Relaxed structures from a DFT study of Cu substituting for Si at the coincidence interface of tetragonal WSi2(110) with Ta-terminated WC-type TaN(0001)

They can include metastable forms and reference structures, such as a clean host or a free molecule. Learned potentials proposed many of the starting structures, and made any amorphous part.

A slab (CuN27Si47Ta36W24), relaxed in r2SCAN with the first 30 atoms held:
135
Lattice="9.0291 0 0 4.4596 7.8509 0 0 0 35.37" pbc="T T F"
N 3.087 0.066 13.647
N 4.555 2.67 13.633
N 7.56 2.696 13.634
N 5.983 5.327 13.565
N 9.033 5.284 13.633
N 0.057 0.073 13.676
N 6.062 0.069 13.683
N 1.55 2.692 13.656
N 3.017 5.288 13.671
Ta 4.52 4.399 15.024
Ta 7.423 4.5 14.988
Ta 6.052 7.072 15.049
Ta 6.108 1.781 15.085
Ta 9.1 1.89 15.107
Ta 10.508 4.349 15.133
Ta 9.045 6.99 15.101
Ta 3.102 1.817 15.178
Ta 12.052 7.009 15.187
Si 5.632 5.585 17.247
Si 7.836 1.638 17.416
Si 10.167 2.918 17.395
Si 5.564 3.06 17.352
Si 10.132 5.704 17.4
Si 7.736 6.951 17.38
W 1.064 0.369 17.514
W 5.571 0.404 17.495
W 7.966 4.25 17.503
W 3.317 4.338 17.486
Si 3.318 1.665 17.698
Si 12.384 6.914 17.69
Ta 3.048 1.815 6.507
Ta 6.058 1.813 6.505
Ta 9.068 1.814 6.508
Ta 4.533 4.432 6.502
Ta 7.545 4.431 6.5
Ta 10.555 4.432 6.508
Ta 9.032 7.049 6.506
Ta 12.04 7.049 6.509
Ta 6.021 7.05 6.503
N 0.047 0.07 7.974
N 3.06 0.07 7.971
N 6.07 0.068 7.974
N 1.536 2.686 7.975
N 4.545 2.684 7.97
N 7.556 2.684 7.97
N 3.02 5.305 7.973
N 6.031 5.304 7.964
N 9.044 5.304 7.97
Ta 7.542 4.43 9.348
Ta 3.046 1.812 9.363
Ta 6.055 1.812 9.359
Ta 9.066 1.813 9.363
Ta 4.53 4.43 9.351
Ta 10.552 4.43 9.363
Ta 6.018 7.049 9.354
Ta 9.03 7.048 9.361
Ta 12.037 7.048 9.368
N 0.042 0.069 10.807
N 3.061 0.074 10.802
N 6.072 0.065 10.808
N 1.539 2.682 10.812
N 4.541 2.679 10.798
N 7.556 2.681 10.795
N 3.016 5.309 10.805
N 6.028 5.305 10.781
N 9.045 5.303 10.796
Ta 3.053 1.81 12.245
Ta 6.063 1.812 12.227
Ta 9.066 1.811 12.241
Ta 4.524 4.433 12.204
Ta 7.535 4.431 12.198
Ta 10.55 4.431 12.242
Ta 9.032 7.042 12.232
Ta 6.013 7.054 12.212
Ta 12.038 7.048 12.255
Si 6.731 1.043 19.737
W 4.484 2.361 19.748
Si 2.207 3.661 19.738
Si 6.736 3.659 19.701
Si 4.467 4.964 19.725
Si 8.975 4.959 19.728
W 6.71 6.264 19.736
Si 8.945 7.578 19.741
Si 2.202 1.024 19.799
W 8.992 2.335 19.752
W 11.206 6.271 19.761
Si 4.454 7.583 19.8
W 1.101 0.38 22.028
W 5.612 0.385 22.012
Si 3.359 1.7 22.027
Si 7.868 1.7 22.015
Si 5.598 3.001 22.03
Si 10.102 2.999 22.017
W 3.333 4.312 22.009
W 7.846 4.309 22.008
Si 5.59 5.617 22.017
Si 10.096 5.619 22.038
Si 7.818 6.915 22.011
Si 12.331 6.921 22.033
Si 2.22 1.035 24.309
Si 6.739 1.036 24.298
W 4.474 2.348 24.273
W 8.986 2.349 24.274
Si 2.21 3.659 24.289
Si 6.727 3.659 24.291
Si 4.452 4.965 24.297
Si 8.962 4.96 24.294
W 6.704 6.27 24.274
W 11.218 6.272 24.283
Si 4.438 7.582 24.305
Si 8.954 7.582 24.288
W 1.115 0.393 26.506
W 5.613 0.389 26.523
W 3.333 4.306 26.524
W 7.845 4.31 26.523
Si 3.349 1.693 26.58
Si 7.883 1.685 26.594
Si 5.591 2.998 26.574
Si 10.103 2.998 26.585
Si 5.582 5.64 26.594
Si 10.101 5.623 26.577
Si 7.819 6.921 26.585
Si 12.348 6.931 26.624
W 4.462 2.341 28.706
W 8.97 2.378 28.732
W 6.721 6.243 28.733
W 11.207 6.267 28.722
Si 6.722 1.027 28.834
Si 2.248 3.667 28.846
Si 6.718 3.655 28.84
Si 4.436 4.956 28.834
Si 8.946 4.951 28.841
Si 8.981 7.612 28.846
Si 2.123 0.98 28.867
Cu 4.441 7.584 29.07

A slab (CuN27Si47Ta36W24), relaxed in r2SCAN with the first 30 atoms held:
135
Lattice="9.0291 0 0 4.4596 7.8509 0 0 0 35.37" pbc="T T F"
N 3.087 0.066 13.647
N 4.555 2.67 13.633
N 7.56 2.696 13.634
N 5.983 5.327 13.565
N 9.033 5.284 13.633
N 0.057 0.073 13.676
N 6.062 0.069 13.683
N 1.55 2.692 13.656
N 3.017 5.288 13.671
Ta 4.52 4.399 15.024
Ta 7.423 4.5 14.988
Ta 6.052 7.072 15.049
Ta 6.108 1.781 15.085
Ta 9.1 1.89 15.107
Ta 10.508 4.349 15.133
Ta 9.045 6.99 15.101
Ta 3.102 1.817 15.178
Ta 12.052 7.009 15.187
Si 5.632 5.585 17.247
Si 7.836 1.638 17.416
Si 10.167 2.918 17.395
Si 5.564 3.06 17.352
Si 10.132 5.704 17.4
Si 7.736 6.951 17.38
W 1.064 0.369 17.514
W 5.571 0.404 17.495
W 7.966 4.25 17.503
W 3.317 4.338 17.486
Si 3.318 1.665 17.698
Si 12.384 6.914 17.69
Ta 3.048 1.815 6.507
Ta 6.058 1.813 6.505
Ta 9.068 1.814 6.508
Ta 4.533 4.432 6.502
Ta 7.545 4.431 6.5
Ta 10.555 4.431 6.508
Ta 6.021 7.05 6.503
Ta 9.032 7.049 6.506
Ta 12.04 7.049 6.509
N 0.047 0.07 7.974
N 3.06 0.07 7.971
N 6.069 0.068 7.974
N 1.536 2.686 7.975
N 4.545 2.684 7.97
N 7.556 2.684 7.97
N 3.02 5.305 7.973
N 6.031 5.304 7.964
N 9.044 5.304 7.97
Ta 7.542 4.43 9.348
Ta 3.046 1.812 9.363
Ta 6.055 1.812 9.359
Ta 9.066 1.813 9.363
Ta 4.53 4.43 9.351
Ta 10.552 4.43 9.363
Ta 6.018 7.049 9.354
Ta 9.03 7.048 9.361
Ta 12.037 7.048 9.368
N 0.042 0.069 10.807
N 3.061 0.074 10.802
N 6.072 0.065 10.808
N 1.539 2.682 10.812
N 4.541 2.679 10.798
N 7.556 2.681 10.795
N 3.016 5.309 10.805
N 6.028 5.305 10.781
N 9.044 5.303 10.796
Ta 3.053 1.81 12.245
Ta 6.063 1.811 12.227
Ta 9.066 1.81 12.241
Ta 4.524 4.433 12.204
Ta 7.534 4.431 12.198
Ta 10.55 4.431 12.241
Ta 9.032 7.042 12.232
Ta 6.013 7.054 12.212
Ta 12.038 7.048 12.255
Si 6.734 1.042 19.74
W 8.994 2.335 19.747
W 4.487 2.361 19.743
Si 2.21 3.66 19.74
Si 6.737 3.658 19.703
Si 4.469 4.964 19.728
Si 8.977 4.958 19.728
W 6.713 6.263 19.729
Si 8.948 7.578 19.744
Si 2.205 1.023 19.805
W 11.209 6.27 19.758
Si 4.457 7.582 19.801
W 1.108 0.38 22.025
W 5.614 0.389 22.007
Si 3.366 1.7 22.031
Si 7.873 1.696 22.021
Si 5.605 3.001 22.031
Si 10.107 2.998 22.016
W 3.342 4.306 22.004
W 7.85 4.307 22.003
Si 5.593 5.617 22.023
Si 10.098 5.616 22.033
Si 7.823 6.915 22.01
Si 12.34 6.923 22.037
W 11.203 6.259 24.228
Si 2.226 1.033 24.29
Si 6.752 1.013 24.314
W 4.484 2.349 24.274
W 8.99 2.351 24.268
Si 2.216 3.658 24.294
Si 6.733 3.656 24.296
Si 4.443 4.98 24.313
Si 8.974 4.961 24.3
W 6.713 6.264 24.268
Si 8.961 7.58 24.294
Si 4.418 7.565 24.384
W 1.168 0.418 26.53
W 5.583 0.412 26.537
W 3.344 4.259 26.537
W 7.863 4.314 26.535
Si 7.897 1.63 26.57
Si 3.358 1.692 26.572
Si 5.61 3.004 26.576
Si 10.108 3.007 26.575
Si 5.545 5.67 26.57
Si 10.189 5.668 26.579
Si 7.835 6.912 26.575
Cu 12.38 6.943 26.582
W 4.481 2.345 28.714
W 8.987 2.343 28.709
W 6.704 6.266 28.709
Si 4.427 7.569 28.726
Si 6.707 0.986 28.829
Si 6.752 3.668 28.848
Si 8.925 4.933 28.838
Si 4.398 4.953 28.829
W 11.18 6.244 28.776
Si 2.178 1.006 28.877
Si 2.25 3.647 28.855
Si 8.971 7.614 28.855
